## Ca₃Al₃Si₂SbO₁₄ (space group #150)
optPBE-vdW results
calculated widest gap in the density of states around E_F: 4.337 eV
calculated gap between the highest occupied and lowest unoccupied levels: 4.337 eV

## Mg₂Cd₂ZnTe₅ (space group #119)
GGA-PBEsol results
Voigt–Reuss–Hill shear modulus: 14.13 GPa
Young's modulus (Voigt–Reuss–Hill average): 37.97 GPa
elastic modulus C11: 63.59 GPa
elastic modulus C12: 23.03 GPa

## SrCaCr₂O₈ (space group #119), neutral oxygen vacancy (site 2 of 2), 36-atom host supercell
vdW-DF-cx results
total spin magnetic moment of the cell: 2 Bohr magnetons
largest on-site spin moment: 1.792 Bohr magnetons

## Sn₃Ge₃Si₈ (space group #160), neutral germanium vacancy (site 2 of 3), 42-atom cell, μ_i = μ_i(pure element)
r²SCAN results
remark: doubtful: a label or description may not fit the structure that was computed
formation energy E_f: 1.77 eV

## Mn₄ZnN₃ (space group #194)
r²SCAN results
remark: doubtful: it includes the strain energy of another functional's geometry
formation enthalpy: -0.34 eV atom⁻¹

## (110)-oriented MoFe₂Pt₃ surface (space group #123), 5.7 Å thin film
GGA-PBEsol results
⟨d_NN⟩: 2.638 Å
film thickness (nucleus to nucleus): 3.773 Å
smallest interatomic separation: 2.598 Å

## Ti₄AlCN₂ (space group #194), substitutional phosphorus on the nitrogen site, 25% P substitution
LDA results
DOS within ~0.4 eV of E_F: 0.444 states/eV per atom

## Mg2SeI2, Te substituting for Se in a sheet, 1 in 7
vdW-DF2 results
VBM depth below vacuum: 6.43 eV

## In₃Al₃P₂As₄ (space group #21), neutral aluminum-on-indium antisite (next to 2 As and 2 P), 24-atom host supercell
GGA-PBEsol results
calculated widest gap in the density of states around E_F: 1.093 eV
calculated gap between the highest occupied and lowest unoccupied levels: 1.093 eV

## Mg4Au3Bi (space group R-3m), Pt substituting for Au (8-fold site), 8.33% Pt
r²SCAN results
lattice parameter a: 4.642 Å
cell parameter along the c axis: 25.62 Å
average of the 8 shortest interatomic distances from the doping site: 2.788 Å
relative change in mean atomic volume: -1.162 %

## Zn₂SnAs₃ (space group #9)
PET-MAD-S 1.6 (machine-learned potential) results
K_0: 59 GPa

## CaTi₂O₄ (space group #63)
HSE12 results
DOS within ~0.4 eV of E_F: 0.013 states/eV per atom